DFT results

AlTeI (space group #12) | r²SCAN+rVV10 | electron effective mass m_e* along the b direction: 0.14 m_e | electron mass parallel to the c-axis: 0.85 m_e
BaSr2MgSi2O8 (space group #164) | r²SCAN | electron eff. mass (ab plane): 0.40 m_e | electron mass parallel to the c-axis: 0.51 m_e
MgNiSiO4 (space group #62) | r²SCAN+U | electron effective mass m_e* along the b direction: 6.1 m_e | effective mass of electrons along the crystallographic a axis: 49 m_e
C16H14K2N6O5 (space group #5) | r²SCAN+rVV10 | effective mass of electrons along the crystallographic a axis: 3.2 m_e | electron effective mass m_e* along the b direction: 3.6 m_e
Li4CeSm3S8 (space group #166) | r²SCAN | electron eff. mass (ab plane): 0.54 m_e | electron mass parallel to the c-axis: 0.60 m_e
K2YNpTe4 (space group P2/m) | r²SCAN+rVV10 | electron effective mass m_e* along the b direction: 0.48 m_e | electron effective mass m_e* at 4° from a: 0.55 m_e | conduction-band effective mass at 4° from the normal to the (001) plane: 0.78 m_e
VFe4AlSi2 (space group #166) | r²SCAN | electron eff. mass (ab plane): 3.7 m_e | electron mass parallel to the c-axis: 3.7 m_e
Ra3PoSe2 (space group #164) | r²SCAN+rVV10 | electron eff. mass (ab plane): 0.42 m_e | electron mass parallel to the c-axis: 0.44 m_e
Ra3MgTa2O9 (space group P-3m1) | r²SCAN | electron eff. mass (ab plane): 0.90 m_e | electron mass parallel to the c-axis: 1.5 m_e
Ba5Nb2O10 (space group #36) | r²SCAN | electron mass parallel to the c-axis: 0.95 m_e | effective mass of electrons along the crystallographic a axis: 1.0 m_e | electron effective mass m_e* along the b direction: 2.2 m_e
NaCuScCl6 (space group #5) | r²SCAN | electron effective mass m_e* along the b direction: 9.8 m_e
K2NaOCl (space group Amm2) | r²SCAN+rVV10 | effective mass of electrons along the crystallographic a axis: 0.43 m_e | electron effective mass m_e* along the b direction: 0.44 m_e | electron mass parallel to the c-axis: 0.44 m_e